When the (11-20) surface of In5P3As2 in R3m (8.6 Å film) is calculated with PBE, the surface formation energy is 0.50 J m-2.
When a neutral O interstitial in TiSiC2 in P3m1 (36-atom cell, from the pure elements) is calculated with PBE, the E_form is -1.27 eV.
We ran PBE on the (10-10) surface plane of GaSc2N3 in P-3m1 (5.5 Å thick) and found that its ionization potential is 5.33 eV.
When a sheet of α-silver(II) fluoride in Pbca (1-layer) is calculated with rev-vdW-DF2, the electronic DOS in a window of about ±0.2 eV centered on the Fermi energy is 0.843 states/eV per atom.